Relaxed structures from a DFT study of B on Al's site next to Hf on Al's site in AlN (P63mc)

They can include metastable forms, forms that only their symmetry keeps from distorting, and reference structures, such as a clean host or a free molecule. Many lattices were held, and may come from another functional. Learned potentials proposed many of the starting structures, and made any amorphous part.

A supercell with the defect (78 Al, 1 B, 1 Hf and 80 N atoms, charge +1), relaxed in r2SCAN:
160
Lattice="-12.4285 0 0 6.2142 -5.3817 9.9579 -1.5536 13.4542 0" pbc="T T T"
Al -9.327 1.739 0.004
Al -12.374 1.796 0.006
Al -6.219 1.806 0.002
Al -3.144 1.853 0.005
Al -10.859 4.484 0.009
Al -7.781 4.471 0.003
Al -4.667 4.509 0
Al -12.414 7.158 0.007
Al -9.329 7.189 0.004
Al -6.231 7.163 0.004
Al -4.692 9.816 0.001
Al -1.477 9.849 0.006
Al -10.902 9.903 0.011
Al -7.788 9.868 0.005
B -12.357 12.54 0.029
Al -9.371 12.581 0.011
Al -6.287 12.561 0.001
N -10.866 -0.905 1.69
N -7.765 -0.889 1.901
N -4.663 -0.898 1.896
N -1.552 -0.894 1.946
N -9.317 1.787 1.895
N -6.21 1.798 1.9
N -3.108 1.799 1.897
N 0 1.788 1.892
N -10.87 4.484 1.91
N -7.769 4.482 1.904
N -4.66 4.489 1.896
N -1.551 4.482 1.897
N -9.322 7.179 1.908
N -6.219 7.172 1.904
N -3.102 7.183 1.892
N 0.006 7.168 1.909
N -10.874 9.865 1.906
N -7.771 9.868 1.905
N -4.66 9.866 1.893
N -1.545 9.864 1.894
Al -10.867 0.873 2.431
Al -10.882 11.671 2.436
Al -7.762 0.902 2.493
Al -4.663 0.9 2.494
Al -1.556 0.932 2.517
Al -9.318 3.579 2.489
Al -6.211 3.593 2.493
Al -3.11 3.599 2.496
Al 0.003 3.589 2.489
Al -10.867 6.278 2.505
Al -7.774 6.276 2.495
Al -4.656 6.282 2.483
Al -1.554 6.277 2.49
Al -9.321 8.968 2.502
Al -6.219 8.967 2.488
Al -3.104 8.97 2.492
Al 0.007 8.96 2.493
Al -4.687 11.643 2.515
Al -7.776 11.66 2.494
Al -1.501 11.654 2.464
N -9.333 -1.781 4.349
N 1.554 0.881 4.346
N -6.212 -1.794 4.392
N -3.108 -1.8 4.399
N 0.018 -1.785 4.358
N -7.762 0.899 4.389
N -4.656 0.897 4.389
N -1.557 0.901 4.396
N -9.317 3.582 4.39
N -6.207 3.591 4.395
N -3.11 3.591 4.395
N -0.001 3.583 4.385
N -7.772 6.279 4.404
N -4.654 6.28 4.377
N -1.558 6.278 4.391
N 1.561 6.282 4.42
N -9.317 8.966 4.421
N -6.209 8.973 4.38
N -3.107 8.973 4.393
N -0.002 8.97 4.386
Al -7.771 -0.897 4.966
Al -4.661 -0.893 4.986
Al -1.548 -0.899 4.971
Al 1.558 -0.891 4.98
Al -9.323 1.785 4.966
Al -6.21 1.795 4.979
Al -3.111 1.8 4.989
Al 0.008 1.787 4.97
Al -7.764 4.478 4.978
Al -4.659 4.497 4.99
Al -1.554 4.483 4.98
Al 1.554 4.471 4.971
Al -9.312 7.171 5.013
Al -6.202 7.178 4.952
Al -3.112 7.175 4.986
Al -0.01 7.179 4.974
Al -7.75 9.869 4.982
Al -4.664 9.859 4.995
Al -1.552 9.873 4.971
Al 1.544 9.881 4.957
N -6.194 7.18 6.831
N -6.184 -3.591 6.889
N -3.118 -3.601 6.899
N -0.003 -3.58 6.871
N 3.096 -3.572 6.859
N -7.764 -0.904 6.873
N -4.654 -0.896 6.88
N -1.556 -0.904 6.873
N 1.551 -0.89 6.874
N -6.208 1.789 6.877
N -3.108 1.801 6.886
N 0 1.785 6.869
N 3.108 1.793 6.874
N -7.756 4.481 6.885
N -4.662 4.508 6.901
N -1.555 4.486 6.88
N 1.549 4.465 6.869
N -3.123 7.176 6.893
N -0.018 7.182 6.873
N -9.303 7.165 6.989
Al 1.507 6.249 7.42
Al -7.673 6.265 7.449
Al 3.108 9.026 7.414
Al -6.202 -1.79 7.467
Al -3.109 -1.804 7.472
Al -0.002 -1.788 7.469
Al 3.104 -1.779 7.464
Al -7.763 0.895 7.462
Al -4.655 0.895 7.473
Al -1.558 0.893 7.466
Al 1.553 0.903 7.469
Al -6.2 3.576 7.47
Al -3.112 3.597 7.475
Al -0.011 3.574 7.463
Al 3.114 3.589 7.459
Al -4.686 6.305 7.504
Al -1.574 6.277 7.468
Al -6.205 8.923 7.5
Al -3.104 8.972 7.47
Al -0.006 8.978 7.458
N 4.656 -4.341 9.323
N 1.437 6.216 9.326
N -4.66 -4.696 9.435
N -1.545 -4.48 9.366
N 1.555 -4.482 9.365
N -6.187 -1.802 9.37
N -3.12 -1.836 9.374
N 0 -1.785 9.368
N 3.098 -1.761 9.362
N -4.651 0.889 9.372
N -1.569 0.889 9.369
N 1.556 0.921 9.368
N 4.669 0.897 9.365
N -6.188 3.56 9.368
N -3.132 3.616 9.375
N -0.027 3.569 9.366
N 3.132 3.634 9.367
N -7.467 6.304 9.388
N -1.615 6.28 9.369
N -4.808 6.386 9.443
Hf 3.159 7.171 9.859
Al 4.67 -0.899 9.956
Al 3.121 1.807 9.954
